{"formula": "Pb3CdS4", "sg": "C2/m", "xc": "PET-OMAD-S (machine-learned potential)", "min. optical phonon freq. at Γ (imag. as negative) [cm⁻¹]": 46.47}
{"formula": "CsRbSn2F6", "sg": "Pm", "case": "on the lattice of CsRbGe2F6", "xc": "PET-MAD-S 1.6 (machine-learned potential)", "min. optical phonon freq. at Γ (imag. as negative) [cm⁻¹]": 43.79}
{"formula": "BeZn2Te3", "sg": "P3m1", "case": "at 2 GPa", "xc": "HSE06 hybrid DFT", "min. optical phonon freq. at Γ (imag. as negative) [cm⁻¹]": 39.91}
{"formula": "Cs2SrCd2S4", "sg": "C2/m", "xc": "SevenNet-l3i5 (machine-learned potential)", "min. optical phonon freq. at Γ (imag. as negative) [cm⁻¹]": 37.75}
{"formula": "Fr2PdH6", "sg": "Fm-3m", "case": "at 3 GPa", "xc": "r2SCAN meta-GGA", "min. optical phonon freq. at Γ (imag. as negative) [cm⁻¹]": 55.89, "average ε_∞": 3.063, "direction-averaged n(0)": 1.750, "birefringence (n_e − n_o)": 0.000}
{"formula": "In2Ga2Sb3As", "sg": "P3m1", "case": "-1.5% biaxial strain in the (0001) plane", "xc": "PET-MAD-S 1.6 (machine-learned potential)", "min. optical phonon freq. at Γ (imag. as negative) [cm⁻¹]": 30.51}
{"formula": "BaCu2P2", "sg": "P4/nmm", "xc": "r2SCAN meta-GGA", "min. optical phonon freq. at Γ (imag. as negative) [cm⁻¹]": 88.73}
{"formula": "NbP2", "sg": "C2/m", "case": "+1% biaxial strain in the (001) plane", "xc": "r2SCAN meta-GGA", "min. optical phonon freq. at Γ (imag. as negative) [cm⁻¹]": 169.0}
{"formula": "MgSnSe2", "sg": "R-3m", "case": "at 2 GPa", "xc": "GGA-PBEsol", "min. optical phonon freq. at Γ (imag. as negative) [cm⁻¹]": 61.69}
{"formula": "TaNi3", "sg": "Pm-3m", "xc": "HSE06 hybrid DFT", "min. optical phonon freq. at Γ (imag. as negative) [cm⁻¹]": 129.5}
{"formula": "RbNa2Bi", "sg": "Fm-3m", "xc": "GGA-PBEsol", "min. optical phonon freq. at Γ (imag. as negative) [cm⁻¹]": 65.99}
{"formula": "TaRuNiCu", "sg": "Pmmm", "case": "-1.6% biaxial strain in the (001) plane", "xc": "HISS", "min. optical phonon freq. at Γ (imag. as negative) [cm⁻¹]": 123.2}